1. trigonal LaLuO₃ (P3m1): AM05 formation energy -3.47 eV per atom
2. C54 RuAl₂ (100) surface, 10.6 Å thick layer: GGA-PBEsol work function 4.60 eV
3. hexagonal Ba₃RuN₃ (0001) surface (P6₃/m), 8.2 Å thick layer: HSE calculated band gap 0.00 eV
4. tetragonal Pt₅Sn₂ (P4/mmm): rev-vdW-DF2 density of states within about 0.4 eV of the Fermi level 0.282 states/eV per atom
5. Ti4Cr2C3N3 (P3m1), neutral Cr-on-Ti antisite (site 4 of 4), 48-atom cell: PBEsol+DMFT largest lasting moment of a d shell in the paramagnet 2.450 μB, largest instantaneous moment of a d shell 2.798 μB
6. TaNb2Mo9 (Immm): HSE volume 15.9 Å³ per atom
7. monoclinic KAuCl₂ (C2/m): WC mean electron effective mass 0.71 electron masses
8. Ba2AgO4 (I4/mmm), (100) surface, 10.3 Å film: r²SCAN density of states within about 0.2 eV of the Fermi level 0.545 states/eV per atom
9. H3SeBr (R3m): rev-vdW-DF2 (remark: doubtful: it relaxed to a cell whose proportions differ from the given one's by over 8%) shear modulus (Hill average) 8.19 GPa, Young's modulus (Hill average) 21.09 GPa, elastic constant C11 39.08 GPa, elastic constant C12 13.80 GPa, elastic constant C13 12.54 GPa, elastic constant C33 14.33 GPa
10. PbAl2ZrO6 (P-3m1): r2SCAN-L hole mass (harmonic mean over directions) 1.565 m_e
11. monoclinic YSc₄N₅ (100) surface (C2/m), 13.9 Å thick layer: r²SCAN electron affinity 3.32 eV
12. orthorhombic Eu₂Co₃RuSi₄ (C222): GGA-PBEsol formation energy -0.77 eV per atom